amorphous HfO2 with a surface OH density of 6.7 nm⁻², F atom (bonded to Hf; accepting an H bond from O) of intact adsorbed HfF4, at a coverage of 0.84/nm² | r²SCAN+rVV10 (remark: one small patch, and a learned potential made the glass) | d(F–Hf) 1.95 Å | length of the hydrogen bond accepted from oxygen, measured between H and the acceptor 1.81 Å | vertical distance above the highest heavy atom of the adsorbate-free surface 0.0 Å